Calculated properties

| compound | symmetry | system | theory | result |
|---|---|---|---|---|
| Ti3Cr2N5 | C2/m | - | GGA-PBEsol | a-axis length 9.248 Å; lattice parameter b 4.176 Å; unit cell dimension c 6.538 Å; ρ_calc 5.872 g/cc; mean NN distance 2.050 Å; interaxial angle β in the conventional cell 134.6 deg |
| monoclinic indium gallium aluminum nitride InGa4AlN6 | Cm | - | GGA-PBEsol | a-axis length 11.90 Å; lattice parameter b 3.221 Å; unit cell dimension c 7.688 Å |
| GaInP2 | C2/m | As substituting for P, 1 in 18 | GGA-PBE | a-axis length 6.565 Å; lattice parameter b 3.778 Å; unit cell dimension c 6.609 Å; average distance from the dopant site to its 6 nearest neighbors 2.759 Å; ΔV/V (per-atom volumes) 0.704 % |
| Ba3Zr2HfO9 | P-3m1 | Sr substituting for Ba (site 2 of 2), 1 in 6 | GGA-PBE | a-axis length 5.951 Å; unit cell dimension c 7.286 Å; average distance from the dopant site to its 12 nearest neighbors 2.960 Å; ΔV/V (per-atom volumes) -0.629 % |
| orthorhombic ordered Sn0.75Ge0.25O2 | Pmmm | P on the O site (PO) (site 1 of 4), 1-in-16 replacement | r²SCAN | a-axis length 3.243 Å; lattice parameter b 6.658 Å; unit cell dimension c 6.773 Å; average distance from the dopant site to its 3 nearest neighbors 2.348 Å; ΔV/V (per-atom volumes) 6.172 % |
| rhombohedral silver lithium tantalum oxide AgLiTa2O6 | R3 | - | GGA-PBE | a-axis length 5.420 Å; unit cell dimension c 14.01 Å |
| MgZnSi2O6 | R3 | Ga substituting for Zn, 1 in 4 | GGA-PBEsol | a-axis length 4.764 Å; unit cell dimension c 13.87 Å; average distance from the dopant site to its 3 nearest neighbors 1.988 Å; ΔV/V (per-atom volumes) 1.687 % |
| La2GaAlO6 | R-3 | - | LDA | a-axis length 5.392 Å; unit cell dimension c 13.06 Å; ρ_calc 7.129 g/cc; mean NN distance 1.999 Å; shortest interatomic distance 1.884 Å |
| orthorhombic ordered Si0.5Ge0.5 | Pmma | - | LDA | a-axis length 3.896 Å; lattice parameter b 3.905 Å; unit cell dimension c 5.502 Å; ρ_calc 3.995 g/cc; mean NN distance 2.370 Å; minimum interatomic distance excluding H atoms 2.352 Å |
| GeSi7 | Fmm2 | - | GGA-PBE | a-axis length 7.790 Å; lattice parameter b 7.797 Å; unit cell dimension c 11.00 Å; ρ_calc 2.675 g/cc; mean NN distance 2.376 Å; mean interatomic distance between germanium and its 4 nearest neighbouring atoms 2.423 Å |
| trigonal Al2In4PSb5 | P3m1 | Se on the Sb site (SeSb) (site 1 of 5), 1-in-15 replacement | GGA-PBEsol | a-axis length 4.431 Å; unit cell dimension c 21.88 Å; average distance from the dopant site to its 4 nearest neighbors 2.701 Å; ΔV/V (per-atom volumes) -0.475 % |
| orthorhombic ordered Ta0.5Nb0.5P | Imm2 | S on the P site (SP) (next to 4 Nb and 2 Ta), 1-in-18 replacement | GGA-PBE | a-axis length 3.332 Å; lattice parameter b 3.337 Å; unit cell dimension c 11.46 Å; average distance from the dopant site to its 6 nearest neighbors 2.540 Å; ΔV/V (per-atom volumes) -0.161 % |